Calculated properties

The recoil ejection of S from the surface of monolayer of MoS2 (kick 25° from the outward normal at a random open azimuth to the S atom, which has 3 S-Mo bonds to the surface and is outermost, 1.40 nm² cell at 0 K) was studied in r2SCAN molecular dynamics (remark: not checked against measurements), where its estimated outward kinetic energy E_k retained by the sulfur atom after ejection by a recoil of 7.01 eV equals 0.33 eV and its estimated outward kinetic energy E_k retained by the sulfur atom after ejection by a recoil of 9.649 eV equals 2.61 eV.